Simulation summary

H3PO4-promoted aqueous-phase hydrolysis of the Si-Ge linkage in the SiH(GeH3)2-GeH3 cluster representing SiGe, 3 extra explicit H2O, [etchant] = 1 M, direct route, no adduct by LC-ωPBE-D3(BJ)/SMD//B3LYP-D4 (remark: this method missed its lab check; the change with temperature is unreliable; ωB97M-V's barriers for Ge and SiGe are far above those from measured etch rates) -> log10 of the Eyring rate per bond in s⁻¹ (80 °C, 1 mol/L of etchant) -10.0, log10 of the Eyring rate per bond in s⁻¹ (160 °C, 1 mol/L of etchant) -7.6
the aqueous cleavage of the Si-Si bond of SiHF2-SiH3 (a cluster model of silicon) by acid hydrolysis with H3O⁺, 3 further explicit waters, etchant at 1 mol/L, associative path by DLPNO-CCSD(T)/CBS//B3LYP-D4 plus ωB97M-V/SMD solvation (remark: this method missed its lab check; the change with temperature is unreliable; probably too high, as the hydronium must stay beside the bond) -> log10 of the Eyring rate per bond in s⁻¹ (80 °C, 1 mol/L of etchant) -13.2, log10 of the Eyring rate per bond in s⁻¹ (160 °C, 1 mol/L of etchant) -10.3
hydrolysis of the Ge–O bond in the SiGe cluster model GeH(SiH3)2-OH by H2O in aqueous solution, associative pathway in pure water, 3 extra explicit H2O by ωB97M-V/C-PCM//B3LYP-D4 (remark: this method missed its lab check; the change with temperature is unreliable) -> log10 of the Eyring rate per bond in s⁻¹ (80 °C, in pure water) -4.3, log10 of the Eyring rate per bond in s⁻¹ (160 °C, in pure water) -2.6
hydrolysis of the Si–Ge bond in the SiGe cluster model Si(GeH3)(OH)2-GeH3 by H2O in aqueous solution, associative pathway in pure water, 2 extra explicit H2O by PBE0-D3(BJ)/SMD//B3LYP-D4 (remark: this method missed its lab check; the change with temperature is unreliable; ωB97M-V's barriers for Ge and SiGe are far above those from measured etch rates) -> log10 of the Eyring rate per bond in s⁻¹ (80 °C, in pure water) 0.7, log10 of the Eyring rate per bond in s⁻¹ (160 °C, in pure water) 1.5
aqueous cleavage of the Ge-Ge bond of GeH3-GeH3 (a cluster model of germanium) by OH⁻ with N(CH3)4⁺, 3 additional explicit water molecules, 1 M preassociated etchant, direct pathway without adduct formation by r2SCAN-D4/SMD//B3LYP-D4 (remark: this method missed its lab check; the change with temperature is unreliable; a structure keeps a stray imaginary mode; ωB97M-V's barriers for Ge and SiGe are far above those from measured etch rates) -> log10 of the Eyring rate per bond in s⁻¹ (80 °C, 1 mol/L of preassociated etchant) -1.7
the aqueous cleavage of the Si-C bond of Si(OH)3-CH3 (a cluster model of a low-k organosilicate) by HF, 1 further explicit water, etchant at 1 mol/L, associative path by DLPNO-CCSD(T)/CBS//B3LYP-D4 plus ωB97M-V/SMD solvation (remark: this method missed its lab check; the change with temperature is unreliable) -> log10 of the Eyring rate per bond in s⁻¹ (80 °C, 1 mol/L of etchant) -14.4
Ti-O bond breaking by HCl(aq) in TiO2 modeled as a TiF3-OTi(OH)3 cluster, microsolvated by 3 additional H2O, c(preassociated etchant) = 1 mol/L, entering ligand first adds to the metal center by ωB97M-V/C-PCM//B3LYP-D4 (remark: this method missed its lab check; the change with temperature is unreliable; the metal has fewer neighbors than in many solids, so may react far more easily than its film; the metal may hold too few waters; ωB97M-V's barriers on metals are below measured ones; forms with a further bridge, which can be much lower, were left out) -> log10 of the Eyring rate per bond in s⁻¹ (80 °C, 1 mol/L of preassociated etchant) 3.1
the aqueous cleavage of the Si-Si bond of SiH(OSiH3)2-SiH3 (a cluster model of silicon's native oxide) by F⁻ with NH4⁺, 3 further explicit waters, etchant at 1 mol/L, its parts already together, associative path by LC-ωPBE-D3(BJ)/SMD//B3LYP-D4 (remark: this method missed its lab check; the change with temperature is unreliable; B3LYP-D4 and ωB97M-V disagree, so the saddle may be misplaced) -> log10 of the Eyring rate per bond in s⁻¹ (80 °C, 1 mol/L of preassociated etchant) 0.7
Si-N bond cleavage in Si(NHSiH3)2(NH2)-NH2 (silicon nitride cluster model) by HO2⁻ in water, O-O bond of HO2⁻ retained, 3 additional explicit H₂O, etchant at 1 mol L⁻¹, associative reaction path by PBE0-D3(BJ)/SMD//B3LYP-D4 (remark: this method missed its lab check; the change with temperature is unreliable; ωB97M-V's Si-N barriers are far below those from measured etch rates) -> log10 of the Eyring rate per bond in s⁻¹ (80 °C, 1 mol/L of etchant) 5.6
the aqueous cleavage of the Si-O bond of SiF3-OSi(OH)3 (a cluster model of SiO2) by acid hydrolysis with H3O⁺, 1 further explicit water, etchant at 1 mol/L, associative path by r2SCAN-D4/SMD//B3LYP-D4 (remark: this method missed its lab check; the change with temperature is unreliable; a lower path may exist; with so few waters the barrier may be far off) -> log10 of the Eyring rate per bond in s⁻¹ (80 °C, 1 mol/L of etchant) -3.6, log10 of the Eyring rate per bond in s⁻¹ (160 °C, 1 mol/L of etchant) -2.2
Al-As bond breaking by HF(aq) in AlAs modeled as an AlCl2(H2O)-AsH2 cluster, 3 extra explicit H2O, [etchant] = 1 M, direct route, no adduct by LC-ωPBE-D3(BJ)/SMD//B3LYP-D4 (remark: this method missed its lab check; the change with temperature is unreliable; the metal has fewer neighbors than in many solids, so may react far more easily than its film; the metal may hold too few waters; ωB97M-V's barriers on metals are below measured ones) -> log10 of the Eyring rate per bond in s⁻¹ (80 °C, 1 mol/L of etchant) 3.4
Al-O bond breaking by HBr(aq) in Al2O3 modeled as an Al(OH)2(H2O)-OAl(OH)2(H2O) cluster, 3 additional explicit water molecules, 1 M preassociated etchant, direct pathway without adduct formation by LC-ωPBE-D3(BJ)/SMD//B3LYP-D4 (remark: this method missed its lab check; the change with temperature is unreliable; the metal has fewer neighbors than in many solids, so may react far more easily than its film; the metal may hold too few waters; ωB97M-V's barriers on metals are below measured ones; forms with a further bridge, which can be much lower, were left out) -> log10 of the Eyring rate per bond in s⁻¹ (80 °C, 1 mol/L of preassociated etchant) 3.8
In–As bond-breaking step in the wet etching of InAs (modeled by the In(OH)2(H2O)-AsH2 cluster) by CH3COOH(aq), 3 additional explicit water molecules, 1 M etchant, pathway in which the metal first binds the incoming group by PBE0-D3(BJ)/SMD//B3LYP-D4 (remark: this method missed its lab check; the metal has fewer neighbors than in many solids, so may react far more easily than its film; the metal may hold too few waters; ωB97M-V's barriers on metals are below measured ones) -> log10 of the Eyring rate per bond in s⁻¹ (25 °C, 1 mol/L of etchant) -3.6
the aqueous cleavage of the Ti-O bond of Ti(OH)3-OTi(OH)3 (a cluster model of TiO2) by OH⁻, 2 further explicit waters, etchant at 1 mol/L, hydrolysis by r2SCAN-D4/SMD//B3LYP-D4 (remark: this method missed its lab check; the change with temperature is unreliable; the metal has fewer neighbors than in many solids, so may react far more easily than its film; the metal may hold too few waters; ωB97M-V's barriers on metals are below measured ones; forms with a further bridge, which can be much lower, were left out) -> log10 of the Eyring rate per bond in s⁻¹ (80 °C, 1 mol/L of etchant) 6.3
oxidation of the Ge–Si bond in SiGe (modeled as a GeH(SiH3)2-SiH3 cluster) by H2O2 together with F⁻ in aqueous solution, 3 additional explicit water molecules, 1 M preassociated etchant, stepwise oxidation by PBE0-D3(BJ)/SMD//B3LYP-D4 (remark: this method missed its lab check; the change with temperature is unreliable; ωB97M-V's barriers for Ge and SiGe are far above those from measured etch rates) -> log10 of the Eyring rate per bond in s⁻¹ (80 °C, 1 mol/L of preassociated etchant) -1.7
the aqueous cleavage of the Si-N bond of Si(SiH3)3-NHSiH3 (a cluster model of silicon-rich nitride) by OH⁻, 3 further explicit waters, etchant at 1 mol/L, associative path by r2SCAN-D4/SMD//B3LYP-D4 (remark: this method missed its lab check; the change with temperature is unreliable; ωB97M-V's Si-N barriers are far below those from measured etch rates) -> log10 of the Eyring rate per bond in s⁻¹ (80 °C, 1 mol/L of etchant) 2.7
the aqueous cleavage of the Al-N bond of AlCl2(H2O)-NHAl(OH)2(H2O) (a cluster model of AlN) by H3PO4, 3 further explicit waters, etchant at 1 mol/L, a path on which the metal first binds the new group by ωB97M-V/C-PCM//B3LYP-D4 (remark: this method missed its lab check; the change with temperature is unreliable; the metal has fewer neighbors than in many solids, so may react far more easily than its film; the metal may hold too few waters; ωB97M-V's barriers on metals are below measured ones; forms with a further bridge, which can be much lower, were left out) -> log10 of the Eyring rate per bond in s⁻¹ (80 °C, 1 mol/L of etchant) 3.3, log10 of the Eyring rate per bond in s⁻¹ (160 °C, 1 mol/L of etchant) 5.2
H2SO5-mediated Si–Si oxidation in water at the SiF2-Si edge unit of a Si(100) cluster model (ten-atom Si cage, dangling bonds saturated with hydrogen), 3 additional explicit water molecules, 1 M preassociated etchant, stepwise oxidation by PBE0-D3(BJ)/SMD//B3LYP-D4 (remark: this method missed its lab check; the change with temperature is unreliable) -> log10 of the Eyring rate per bond in s⁻¹ (80 °C, 1 mol/L of preassociated etchant) -0.4, log10 of the Eyring rate per bond in s⁻¹ (130 °C, 1 mol/L of preassociated etchant) 0.0
H3PO4-assisted hydrolysis of the Si–O bond in the silicon oxynitride cluster model SiF3-OSi(NH2)3 in aqueous solution, 3 additional explicit H₂O, etchant at 1 mol L⁻¹, associative reaction path by r2SCAN-D4/SMD//B3LYP-D4 (remark: this method missed its lab check; the change with temperature is unreliable; another of the molecules may react from a side branch more easily) -> log10 of the Eyring rate per bond in s⁻¹ (80 °C, 1 mol/L of etchant) 7.3, log10 of the Eyring rate per bond in s⁻¹ (160 °C, 1 mol/L of etchant) 8.1
OH⁻-mediated Ta–O bond scission in the Ta2O5 model cluster TaO(OH)2-OTaO(OH)2 in water, +1 explicit H2O, [etchant] = 1 M, hydrolytic route by r2SCAN-D4/SMD//B3LYP-D4 (remark: this method missed its lab check; the change with temperature is unreliable; the metal has fewer neighbors than in many solids, so may react far more easily than its film; the metal may hold too few waters; with so few waters the barrier may be far off; ωB97M-V's barriers on metals are below measured ones; forms with a further bridge, which can be much lower, were left out) -> log10 of the Eyring rate per bond in s⁻¹ (80 °C, 1 mol/L of etchant) 6.4
Cd-Se bond breaking by HF(aq) in CdSe modeled as a Cd(OH)(H2O)2-SeH cluster, 3 additional explicit water molecules, 1 M etchant, pathway in which the metal first binds the incoming group by ωB97M-V/C-PCM//B3LYP-D4 (remark: this method missed its lab check; the change with temperature is unreliable; the metal has fewer neighbors than in many solids, so may react far more easily than its film; the metal may hold too few waters; ωB97M-V's barriers on metals are below measured ones) -> log10 of the Eyring rate per bond in s⁻¹ (80 °C, 1 mol/L of etchant) 3.3
aqueous Ti-O scission with F⁻ as the etching species (Ti(OH)3-OTi(OH)3 cluster for TiO2), 2 additional explicit water molecules, 1 M etchant, pathway in which the metal first binds the incoming group by LC-ωPBE-D3(BJ)/SMD//B3LYP-D4 (remark: this method missed its lab check; the change with temperature is unreliable; the metal has fewer neighbors than in many solids, so may react far more easily than its film; the metal may hold too few waters; ωB97M-V's barriers on metals are below measured ones; forms with a further bridge, which can be much lower, were left out) -> log10 of the Eyring rate per bond in s⁻¹ (80 °C, 1 mol/L of etchant) 6.7
cleavage of the Si–O bond in Si(CH3)(OH)2-OSiH3, a molecular model of low-k organosilicate glass, by aqueous HF, 1 additional explicit water molecule(s), etchant 1 mol/L, associative pathway by ωB97M-V/C-PCM//B3LYP-D4 (remark: this method missed its lab check; the change with temperature is unreliable) -> log10 of the Eyring rate per bond in s⁻¹ (80 °C, 1 mol/L of etchant) -2.2
GeH(OH)2-GeH3 as a germanium cluster model, Ge-Ge bond oxidized by H2O2(aq) with HF(aq), 3 additional explicit water molecules, 1 M preassociated etchant, stepwise oxidation by PBE0-D3(BJ)/SMD//B3LYP-D4 (remark: this method missed its lab check; the change with temperature is unreliable; ωB97M-V's barriers for Ge and SiGe are far above those from measured etch rates) -> log10 of the Eyring rate per bond in s⁻¹ (80 °C, 1 mol/L of preassociated etchant) -4.8
aqueous HF–H3PO4 etching of the Si-O bond of Si(OH)2-O in the ring cluster Si(OH)2O(SiH2O)2 (model of strained SiO2), explicit solvation by 3 extra waters, 1 molar etchant in preassociated form, associative channel by ωB97M-V/C-PCM//B3LYP-D4 (remark: this method missed its lab check; the change with temperature is unreliable) -> log10 of the Eyring rate per bond in s⁻¹ (80 °C, 1 mol/L of preassociated etchant) 2.2, log10 of the Eyring rate per bond in s⁻¹ (160 °C, 1 mol/L of preassociated etchant) 2.2
H3PO4-assisted hydrolysis of the Si–Si bond in the silicon cluster model Si(SiH3)2F-SiH3 in aqueous solution, 3 additional explicit H₂O, etchant at 1 mol L⁻¹, associative reaction path by PBE0-D3(BJ)/SMD//B3LYP-D4 (remark: this method missed its lab check; the change with temperature is unreliable) -> log10 of the Eyring rate per bond in s⁻¹ (80 °C, 1 mol/L of etchant) -5.3, log10 of the Eyring rate per bond in s⁻¹ (160 °C, 1 mol/L of etchant) -3.8
Zn-Se bond breaking by H3PO4(aq) in ZnSe modeled as a Zn(OH)(H2O)2-SeH cluster, 3 additional explicit water molecules, 1 M etchant, pathway in which the metal first binds the incoming group by LC-ωPBE-D3(BJ)/SMD//B3LYP-D4 (remark: this method missed its lab check; the change with temperature is unreliable; the metal has fewer neighbors than in many solids, so may react far more easily than its film; the metal may hold too few waters; ωB97M-V's barriers on metals are below measured ones) -> log10 of the Eyring rate per bond in s⁻¹ (80 °C, 1 mol/L of etchant) 4.8, log10 of the Eyring rate per bond in s⁻¹ (160 °C, 1 mol/L of etchant) 6.4
aqueous-phase reaction in which the HO2⁻ anion oxidizes the Si-H bond of a SiH(SiH3)2-H cluster used to model silicon, with 2 extra water molecules treated explicitly, 1 mol L⁻¹ etchant, oxidation via a multistep mechanism by LC-ωPBE-D3(BJ)/SMD//B3LYP-D4 (remark: this method missed its lab check; the change with temperature is unreliable) -> log10 of the Eyring rate per bond in s⁻¹ (80 °C, 1 mol/L of etchant) -5.2
Si-N bond-breaking reaction in wet etching of silicon nitride (modeled as a Si(NHSiH3)2(NH2)-NH2 cluster) by aqueous HF2⁻ with NH4⁺, explicit solvation by 3 extra waters, 1 molar etchant in preassociated form, associative channel by LC-ωPBE-D3(BJ)/SMD//B3LYP-D4 (remark: this method missed its lab check; the change with temperature is unreliable; ωB97M-V's Si-N barriers are far below those from measured etch rates) -> log10 of the Eyring rate per bond in s⁻¹ (80 °C, 1 mol/L of preassociated etchant) 8.0
Si-Si bond oxidation of SiH3-SiH3 (silicon cluster model) by H2O2 in aqueous solution, with 6 extra water molecules treated explicitly, 1 mol L⁻¹ etchant, oxidation via a multistep mechanism by LC-ωPBE-D3(BJ)/SMD//B3LYP-D4 (remark: this method missed its lab check; the change with temperature is unreliable) -> log10 of the Eyring rate per bond in s⁻¹ (80 °C, 1 mol/L of etchant) -11.1
H2PO4⁻-mediated Ta–O bond scission in the Ta2O5 model cluster TaO(OH)2-OTaO(OH)2 in water, 3 additional explicit water molecules, 1 M etchant, pathway in which the metal first binds the incoming group by r2SCAN-D4/SMD//B3LYP-D4 (remark: this method missed its lab check; the change with temperature is unreliable; the metal has fewer neighbors than in many solids, so may react far more easily than its film; the metal may hold too few waters; ωB97M-V's barriers on metals are below measured ones; forms with a further bridge, which can be much lower, were left out) -> log10 of the Eyring rate per bond in s⁻¹ (80 °C, 1 mol/L of etchant) 4.3, log10 of the Eyring rate per bond in s⁻¹ (160 °C, 1 mol/L of etchant) 5.8
the aqueous cleavage of the Hf-O bond of Hf(OH)F2-OHf(OH)3 (a cluster model of HfO2) by HF, 3 further explicit waters, etchant at 1 mol/L, a path on which the metal first binds the new group by ωB97M-V/C-PCM//B3LYP-D4 (remark: this method missed its lab check; the change with temperature is unreliable; the metal has fewer neighbors than in many solids, so may react far more easily than its film; the metal may hold too few waters; ωB97M-V's barriers on metals are below measured ones; forms with a further bridge, which can be much lower, were left out) -> log10 of the Eyring rate per bond in s⁻¹ (80 °C, 1 mol/L of etchant) 1.9